[r²SCAN+U] Cr₃O₂₄S₆Zn (space group No. 146): mean Bader charge (Zn) = 1.53 e, mean Bader charge (Cr) = 2.08 e, mean Bader charge (S) = 4.14 e, mean Bader charge (O) = -1.36 e
[r²SCAN+rVV10] Cs₂Se₃ (space group No. 36): mean Bader charge (Cs) = 0.78 e, mean Bader charge (Se) = -0.52 e